Relaxed structures from a DFT study of a Ga vacancy near the interface of pseudomorphic Al0.5Ga0.5N on GaN(0001)

They can include metastable forms and reference structures, such as a clean host or a free molecule. Learned potentials proposed many of the starting structures, and made any amorphous part.

A periodic cell (Al80Ga239N320, charge +3), relaxed in HSE06:
639
Lattice="12.7344 11.0283 0 -12.7344 11.0283 0 0 0 25.6158" pbc="T T T"
N -9.547 12.743 0.637
N 0.019 1.838 0.738
N -4.756 4.588 0.677
N -1.532 4.594 0.741
N -6.359 7.332 0.673
N -3.172 7.342 0.722
N -0.008 7.359 0.68
N 3.162 7.406 0.715
N 6.365 7.35 0.666
N -11.157 10.081 0.727
N -7.937 10.074 0.678
N -4.765 10.082 0.71
N -1.601 10.112 0.671
N 1.574 10.134 0.715
N 4.778 10.121 0.674
N 7.974 10.121 0.713
N 11.14 10.106 0.676
N -6.362 12.827 0.698
N -3.193 12.864 0.672
N -0.006 12.877 0.716
N 3.182 12.87 0.674
N 6.379 12.871 0.719
N 9.565 12.867 0.681
N -4.787 15.631 0.663
N -1.586 15.63 0.71
N 1.592 15.622 0.672
N 4.785 15.621 0.718
N -3.193 18.38 0.718
N -0.01 18.368 0.673
N 3.187 18.372 0.719
N 1.776 4.582 0.895
Ga -3.173 3.672 1.332
Ga -4.777 6.421 1.33
Ga -9.546 9.186 1.326
Ga -6.368 9.16 1.321
Ga -3.172 9.177 1.343
Ga -0.022 9.218 1.333
Ga 9.563 9.197 1.343
Ga 3.167 9.292 1.349
Ga 6.386 9.257 1.331
Ga -11.092 11.947 1.305
Ga -8.018 11.931 1.292
Ga -4.74 11.887 1.336
Ga -1.592 11.946 1.326
Ga 11.145 11.936 1.333
Ga 1.59 11.98 1.343
Ga 4.776 11.974 1.33
Ga 7.975 11.968 1.343
Ga -3.132 14.69 1.325
Ga 0.015 14.714 1.34
Ga 3.183 14.71 1.327
Ga 6.381 14.713 1.341
Ga -4.769 17.47 1.344
Ga -1.586 17.467 1.341
Ga 1.587 17.458 1.324
Ga 4.782 17.459 1.339
Ga -0.009 20.202 1.322
Ga 0.002 3.628 1.411
Ga -1.594 6.432 1.359
Ga 1.561 6.564 1.393
Ga 4.761 6.808 1.448
Ga -6.061 14.5 1.426
N 2.988 4.352 1.554
N 3.014 4.16 2.8
N -3.202 3.674 3.291
N -0.056 3.665 3.336
N -4.78 6.429 3.291
N -1.602 6.442 3.31
N 1.547 6.515 3.316
N 4.771 6.495 3.296
N -9.557 9.19 3.295
N -6.359 9.177 3.286
N -3.186 9.197 3.298
N -0.018 9.221 3.29
N 3.177 9.216 3.297
N 6.359 9.204 3.284
N 9.54 9.191 3.297
N -11.175 11.936 3.292
N -7.955 11.932 3.28
N 11.132 11.941 3.296
N -4.789 11.953 3.29
N -1.608 11.961 3.286
N 1.585 11.963 3.296
N 4.768 11.956 3.288
N 7.956 11.953 3.298
N -6.396 14.703 3.265
N -3.21 14.708 3.28
N -0.011 14.712 3.295
N 3.174 14.708 3.288
N 6.361 14.708 3.297
N -4.792 17.466 3.29
N -1.606 17.458 3.295
N 1.58 17.46 3.287
N 4.772 17.463 3.296
N -0.027 20.203 3.288
Ga 4.785 4.653 3.835
Ga -4.79 4.595 3.937
Ga 1.427 4.688 3.929
Ga -6.37 7.338 3.935
Ga -3.205 7.359 3.938
Ga -7.944 10.049 3.93
Ga -11.177 10.054 3.926
Ga -4.779 10.102 3.935
Ga -1.61 10.132 3.94
Ga 1.573 10.138 3.941
Ga 4.772 10.136 3.943
Ga 7.961 10.125 3.937
Ga 11.13 10.105 3.938
Ga -3.191 12.869 3.936
Ga -0.01 12.877 3.932
Ga 3.178 12.879 3.935
Ga 6.362 12.875 3.933
Ga 9.543 12.868 3.938
Ga -1.597 15.625 3.933
Ga 1.586 15.626 3.932
Ga 4.767 15.624 3.929
Ga -3.18 18.388 3.936
Ga -0.009 18.367 3.934
Ga 3.176 18.369 3.926
Ga -0.029 1.82 3.958
Ga -1.65 4.606 3.954
Ga -0.06 7.412 3.963
Ga 3.142 7.41 3.976
Ga 6.4 7.396 3.965
Ga -9.567 12.528 4.011
Ga -6.379 12.831 3.953
Ga -4.761 15.649 3.952
N 1.582 4.6 5.845
N 4.734 4.588 5.777
N -0.013 1.836 5.9
N -4.784 4.597 5.891
N -1.606 4.602 5.9
N -6.375 7.353 5.889
N -3.196 7.358 5.891
N -0.017 7.363 5.903
N 3.17 7.362 5.898
N 6.355 7.353 5.893
N -11.153 10.108 5.882
N -7.968 10.111 5.882
N -4.786 10.115 5.887
N -1.603 10.117 5.891
N 1.581 10.114 5.89
N 4.767 10.113 5.89
N 7.948 10.109 5.888
N 11.132 10.108 5.891
N -9.563 12.863 5.87
N -6.38 12.87 5.883
N -3.197 12.872 5.884
N -0.012 12.87 5.886
N 3.176 12.869 5.888
N 6.36 12.868 5.887
N 9.542 12.868 5.892
N -4.799 15.626 5.882
N -1.61 15.623 5.885
N 1.581 15.624 5.887
N 4.766 15.624 5.886
N -3.197 18.379 5.886
N -0.011 18.378 5.888
N 3.174 18.38 5.884
Ga -3.2 3.676 6.538
Ga -0.023 3.674 6.531
Ga 3.163 3.684 6.502
Ga -4.786 6.433 6.532
Ga -1.612 6.44 6.543
Ga 1.573 6.447 6.534
Ga 4.759 6.434 6.514
Ga -9.561 9.182 6.529
Ga -6.371 9.185 6.532
Ga -3.193 9.194 6.534
Ga -0.012 9.206 6.542
Ga 3.173 9.211 6.543
Ga 6.358 9.202 6.54
Ga 9.54 9.191 6.533
Ga -11.18 11.931 6.549
Ga -7.95 11.933 6.546
Ga -4.777 11.946 6.534
Ga 11.122 11.942 6.538
Ga -1.599 11.954 6.531
Ga 1.583 11.958 6.531
Ga 4.768 11.957 6.531
Ga 7.947 11.951 6.532
Ga -6.392 14.708 6.508
Ga -3.193 14.704 6.532
Ga -0.01 14.708 6.528
Ga 3.175 14.708 6.528
Ga 6.357 14.707 6.53
Ga -4.781 17.467 6.538
Ga -1.601 17.461 6.531
Ga 1.584 17.46 6.527
Ga 4.766 17.46 6.527
Ga -0.014 20.211 6.531
N 3.174 3.677 8.445
N -3.191 3.676 8.487
N -0.005 3.679 8.478
N -4.782 6.435 8.483
N -1.601 6.436 8.491
N 1.583 6.431 8.475
N 4.764 6.424 8.461
N -9.559 9.192 8.481
N -6.375 9.193 8.481
N -3.193 9.194 8.486
N -0.007 9.194 8.488
N 3.175 9.191 8.489
N 6.357 9.189 8.484
N 9.541 9.189 8.485
N -11.149 11.948 8.485
N -7.969 11.95 8.479
N 1.583 11.949 8.484
N 4.768 11.948 8.482
N 7.951 11.946 8.485
N 11.135 11.947 8.486
N -4.787 11.952 8.482
N -1.602 11.951 8.482
N -6.389 14.71 8.457
N -3.198 14.707 8.479
N -0.011 14.706 8.482
N 3.176 14.706 8.48
N 6.36 14.705 8.484
N -4.786 17.461 8.48
N -1.603 17.462 8.483
N 1.584 17.463 8.479
N 4.768 17.463 8.482
N -0.007 20.219 8.481
Ga -0.013 1.839 9.127
Ga -4.783 4.597 9.124
Ga -1.603 4.597 9.127
Ga 1.585 4.596 9.12
Ga 4.761 4.594 9.12
Ga -6.374 7.352 9.121
Ga -3.196 7.355 9.128
Ga -0.009 7.357 9.125
Ga 3.175 7.352 9.12
Ga 6.357 7.352 9.118
Ga -11.151 10.103 9.127
Ga -7.966 10.105 9.123
Ga -4.785 10.11 9.126
Ga -1.6 10.114 9.125
Ga 1.582 10.114 9.13
Ga 4.769 10.114 9.127
Ga 7.95 10.11 9.127
Ga 11.136 10.108 9.124
Ga -9.559 12.87 9.12
Ga -6.376 12.871 9.121
Ga -3.19 12.869 9.123
Ga -0.009 12.869 9.124
Ga 3.177 12.87 9.121
Ga 6.359 12.868 9.125
Ga 9.542 12.867 9.126
Ga -4.788 15.624 9.117
Ga -1.602 15.624 9.123
Ga 1.585 15.625 9.119
Ga 4.767 15.623 9.122
Ga -3.192 18.38 9.126
Ga -0.006 18.38 9.12
Ga 3.175 18.378 9.122
N -0.007 1.838 11.079
N -4.778 4.597 11.075
N -1.597 4.593 11.08
N 1.592 4.595 11.068
N 4.764 4.593 11.071
N 3.177 7.349 11.074
N -6.37 7.355 11.073
N -3.191 7.352 11.082
N -0.001 7.353 11.075
N 6.36 7.351 11.069
N -11.15 10.109 11.079
N -7.963 10.113 11.072
N -4.784 10.11 11.079
N -1.595 10.111 11.076
N 1.585 10.108 11.082
N 4.772 10.11 11.077
N 7.95 10.107 11.081
N 11.139 10.11 11.075
N -9.554 12.872 11.067
N -6.377 12.869 11.073
N -3.188 12.869 11.073
N -0.008 12.865 11.079
N 3.181 12.868 11.074
N 6.36 12.865 11.08
N 9.548 12.867 11.076
N -4.784 15.623 11.068
N -1.603 15.622 11.078
N 1.588 15.625 11.071
N 4.768 15.622 11.078
N -3.194 18.378 11.08
N -0.004 18.382 11.072
N 3.176 18.38 11.077
Ga -3.191 3.675 11.722
Ga -0.003 3.678 11.711
Ga 3.176 3.675 11.724
Ga -4.783 6.432 11.721
Ga -1.595 6.435 11.711
Ga 1.585 6.432 11.722
Ga 4.771 6.434 11.711
Ga -9.554 9.19 11.709
Ga -6.374 9.189 11.72
Ga -3.187 9.192 11.711
Ga -0.007 9.19 11.722
Ga 3.18 9.191 11.711
Ga 6.359 9.188 11.722
Ga 9.547 9.191 11.711
Ga -11.146 11.949 11.709
Ga -7.967 11.947 11.719
Ga -4.78 11.95 11.709
Ga -1.599 11.947 11.721
Ga 4.768 11.948 11.721
Ga 7.955 11.949 11.711
Ga 11.134 11.946 11.721
Ga 1.589 11.95 11.71
Ga -6.373 14.707 11.711
Ga -3.193 14.704 11.719
Ga -0.004 14.706 11.707
Ga 3.176 14.704 11.719
Ga 6.364 14.706 11.709
Ga -4.785 17.459 11.72
Ga -1.595 17.462 11.708
Ga 1.584 17.46 11.718
Ga 4.772 17.462 11.707
Ga -0.008 20.216 11.72
N -3.214 3.659 13.686
N 0.031 3.695 13.663
N 3.152 3.659 13.688
N -4.806 6.415 13.686
N 1.561 6.414 13.687
N 4.803 6.449 13.664
N -1.562 6.45 13.663
N -9.522 9.208 13.659
N -6.399 9.173 13.683
N -3.155 9.208 13.663
N -0.032 9.172 13.687
N 3.212 9.205 13.664
N 6.335 9.17 13.687
N 9.579 9.208 13.662
N -7.992 11.932 13.684
N -1.624 11.93 13.685
N 4.744 11.929 13.686
N 11.112 11.93 13.685
N -11.112 11.967 13.661
N -4.749 11.966 13.661
N 1.621 11.964 13.662
N 7.988 11.965 13.663
N -6.341 14.723 13.663
N -3.219 14.688 13.684
N 0.028 14.722 13.66
N 3.152 14.687 13.683
N 6.397 14.722 13.661
N -4.81 17.443 13.686
N 1.559 17.444 13.682
N -1.564 17.479 13.66
N 4.804 17.479 13.659
N -0.032 20.202 13.684
Ga 0.001 1.84 14.28
Al -4.777 4.594 14.267
Ga -1.591 4.597 14.282
Al 1.589 4.594 14.272
Ga 4.776 4.597 14.287
Al -6.37 7.35 14.265
Ga -3.182 7.353 14.281
Al -0.003 7.351 14.268
Ga 3.185 7.353 14.285
Al 6.363 7.351 14.271
Ga -11.142 10.11 14.278
Al -7.962 10.107 14.264
Ga -4.775 10.11 14.278
Al -1.594 10.108 14.267
Ga 1.592 10.111 14.281
Al 4.772 10.109 14.267
Ga 7.96 10.111 14.28
Al 11.14 10.109 14.267
Al -9.554 12.866 14.27
Ga -6.367 12.868 14.282
Al -3.186 12.866 14.265
Ga 0.001 12.868 14.279
Al 3.181 12.866 14.266
Ga 6.368 12.868 14.281
Al 9.549 12.866 14.268
Al -4.779 15.623 14.269
Ga -1.591 15.625 14.277
Al 1.589 15.623 14.264
Ga 4.777 15.625 14.278
Ga -3.183 18.382 14.278
Al -0.002 18.38 14.265
Ga 3.185 18.381 14.277
N 0.03 1.855 16.238
N -4.804 4.575 16.164
N -1.56 4.611 16.241
N 1.563 4.575 16.171
N -6.397 7.332 16.161
N -0.03 7.332 16.166
N 6.333 7.332 16.171
N -3.151 7.366 16.24
N 3.215 7.367 16.247
N -11.113 10.126 16.236
N -7.99 10.089 16.16
N -4.745 10.124 16.236
N -1.622 10.089 16.164
N 1.621 10.124 16.24
N 4.744 10.091 16.165
N 7.989 10.126 16.239
N 11.111 10.092 16.163
N -9.583 12.849 16.169
N -3.214 12.846 16.161
N 3.153 12.847 16.162
N 9.521 12.848 16.165
N -6.337 12.884 16.243
N 0.03 12.882 16.237
N 6.398 12.883 16.239
N -4.809 15.603 16.169
N -1.562 15.64 16.236
N 1.561 15.604 16.16
N 4.806 15.639 16.236
N -3.154 18.397 16.238
N -0.031 18.362 16.161
N 3.214 18.396 16.235
N 4.805 4.612 16.251
Ga -3.19 3.671 16.807
Al 0.005 3.677 16.802
Ga 3.176 3.67 16.81
Ga -4.783 6.426 16.803
Al -1.585 6.434 16.805
Ga 1.582 6.428 16.806
Al 4.781 6.436 16.809
Al -9.545 9.191 16.796
Ga -6.374 9.181 16.8
Al -3.176 9.19 16.799
Ga -0.008 9.184 16.805
Al 3.19 9.195 16.801
Ga 6.36 9.189 16.802
Al 9.558 9.195 16.799
Al -11.14 11.948 16.799
Ga -7.967 11.937 16.799
Al -4.766 11.947 16.795
Ga -1.598 11.94 16.801
Ga 4.768 11.945 16.803
Ga 11.135 11.942 16.806
Al 1.599 11.951 16.798
Al 7.967 11.952 16.8
Al -6.361 14.706 16.806
Ga -3.188 14.697 16.799
Al 0.008 14.707 16.796
Ga 3.177 14.7 16.801
Al 6.375 14.708 16.799
Ga -4.781 17.458 16.801
Al -1.584 17.465 16.797
Ga 1.585 17.456 16.801
Al 4.782 17.463 16.797
Ga -0.008 20.212 16.802
N 0.039 3.694 18.7
N -1.55 6.448 18.705
N 4.811 6.449 18.721
N -9.514 9.207 18.691
N -3.143 9.205 18.696
N 3.221 9.211 18.701
N 9.59 9.212 18.697
N -11.109 11.965 18.696
N -4.734 11.962 18.692
N 1.63 11.967 18.695
N 7.999 11.969 18.698
N -6.332 14.724 18.715
N 0.039 14.724 18.693
N 6.408 14.724 18.696
N -1.554 17.481 18.694
N 4.813 17.48 18.693
N -3.206 3.659 18.771
N 3.159 3.658 18.788
N -4.801 6.412 18.765
N 1.563 6.414 18.773
N -6.393 9.168 18.761
N -0.026 9.168 18.77
N 6.34 9.175 18.767
N -7.986 11.923 18.761
N -1.618 11.926 18.764
N 4.748 11.93 18.765
N 11.118 11.931 18.769
N -3.209 14.684 18.762
N 3.157 14.686 18.762
N -4.801 17.445 18.766
N 1.564 17.443 18.762
N -0.029 20.199 18.763
Ga 0.012 1.844 19.337
Al -4.774 4.59 19.331
Ga -1.577 4.596 19.341
Al 1.581 4.593 19.328
Ga 4.787 4.597 19.334
Al -6.368 7.344 19.326
Al -0.003 7.348 19.337
Ga -3.171 7.352 19.33
Ga 3.184 7.364 19.326
Al 6.374 7.357 19.323
Ga -11.131 10.108 19.326
Al -7.961 10.095 19.323
Ga -4.762 10.105 19.324
Al -1.593 10.104 19.327
Ga 1.601 10.118 19.327
Al 4.775 10.111 19.328
Ga 7.974 10.119 19.327
Al 11.144 10.108 19.329
Al -9.554 12.847 19.319
Ga -6.352 12.854 19.314
Al -3.181 12.86 19.323
Ga 0.012 12.872 19.325
Al 3.183 12.866 19.326
Ga 6.381 12.874 19.328
Al 9.552 12.864 19.333
Al -4.765 15.623 19.319
Ga -1.575 15.628 19.323
Al 1.592 15.621 19.326
Ga 4.789 15.628 19.327
Ga -3.166 18.389 19.324
Al 0.001 18.377 19.326
Ga 3.196 18.382 19.327
N -4.798 4.572 21.228
N 1.556 4.577 21.232
N -6.394 7.326 21.222
N -0.022 7.326 21.242
N 6.346 7.343 21.225
N -7.988 10.079 21.217
N -1.619 10.085 21.225
N 4.746 10.092 21.227
N 11.116 10.092 21.226
N -9.581 12.825 21.215
N -3.21 12.843 21.222
N 3.155 12.848 21.223
N 9.527 12.848 21.23
N -4.789 15.607 21.219
N 1.564 15.603 21.221
N -0.029 18.359 21.222
N 0.04 1.864 21.309
N -1.543 4.607 21.316
N -3.142 7.362 21.296
N 3.207 7.377 21.305
N -11.107 10.12 21.29
N -4.736 10.116 21.29
N 1.624 10.131 21.296
N 7.998 10.132 21.295
N -6.323 12.867 21.283
N 0.035 12.885 21.291
N 6.405 12.885 21.294
N -1.553 15.642 21.291
N 4.814 15.639 21.292
N -3.146 18.401 21.293
N 3.22 18.394 21.291
N 4.814 4.609 21.371
Ga 3.132 3.625 21.808
Al 4.786 6.485 21.812
Ga -7.96 11.921 21.846
Al -4.753 11.932 21.847
Al -6.307 14.674 21.803
Ga -3.169 14.693 21.847
Ga -4.768 17.462 21.845
Ga -3.184 3.67 21.864
Al 0.017 3.678 21.893
Ga -4.779 6.424 21.856
Al -1.581 6.431 21.866
Ga 1.583 6.42 21.873
Al -9.542 9.186 21.858
Ga -6.372 9.174 21.852
Al -3.17 9.184 21.854
Ga -0.004 9.186 21.855
Al 3.189 9.211 21.854
Ga 6.369 9.204 21.851
Al 9.566 9.198 21.855
Al -11.138 11.933 21.862
Ga -1.59 11.938 21.851
Ga 11.141 11.943 21.862
Al 1.602 11.958 21.854
Ga 4.772 11.952 21.853
Al 7.973 11.958 21.858
Al 0.016 14.709 21.852
Ga 3.182 14.702 21.853
Al 6.381 14.709 21.858
Al -1.577 17.466 21.853
Ga 1.589 17.455 21.854
Al 4.786 17.461 21.856
Ga -0.003 20.209 21.857
N -11.103 11.961 23.748
N -4.727 11.957 23.75
N -6.302 14.704 23.745
N 3.169 3.632 23.818
N -3.19 3.659 23.831
N 0.098 3.711 23.823
N -4.797 6.409 23.819
N -1.542 6.447 23.767
N 4.812 6.469 23.759
N -9.51 9.207 23.756
N -6.392 9.16 23.814
N -3.138 9.202 23.754
N -0.024 9.165 23.822
N 3.223 9.219 23.758
N 6.338 9.173 23.821
N 9.592 9.212 23.756
N -7.971 11.913 23.798
N -1.618 11.925 23.816
N 4.749 11.934 23.818
N 11.124 11.933 23.827
N 1.632 11.974 23.754
N 8.006 11.974 23.758
N -3.212 14.683 23.817
N 0.041 14.726 23.752
N 3.157 14.687 23.816
N 6.416 14.727 23.757
N -4.807 17.441 23.819
N 1.561 17.441 23.816
N -1.556 17.482 23.753
N 4.817 17.479 23.754
N -0.03 20.196 23.818
Ga 4.787 4.58 23.891
N 1.58 6.389 23.87
Ga -6.356 12.827 24.349
Ga 0.027 1.829 24.394
Al -4.764 4.592 24.391
Ga -1.562 4.597 24.396
Al 1.669 4.576 24.445
Al -6.364 7.34 24.387
Ga -3.173 7.348 24.38
Al -0.003 7.349 24.39
Ga 3.18 7.382 24.364
Al 6.384 7.362 24.368
Ga -11.131 10.107 24.389
Al -7.955 10.091 24.392
Ga -4.763 10.092 24.367
Al -1.593 10.105 24.383
Ga 1.592 10.129 24.371
Al 4.78 10.123 24.382
Ga 7.978 10.124 24.371
Al 11.15 10.108 24.389
Al -9.538 12.817 24.439
Al -3.178 12.857 24.379
Ga 0.009 12.875 24.375
Al 3.186 12.872 24.386
Ga 6.382 12.877 24.379
Al 9.562 12.866 24.395
Al -4.757 15.627 24.364
Ga -1.573 15.63 24.368
Al 1.597 15.624 24.386
Ga 4.789 15.626 24.379
Ga -3.165 18.39 24.375
Al 0.003 18.378 24.386
Ga 3.194 18.379 24.379
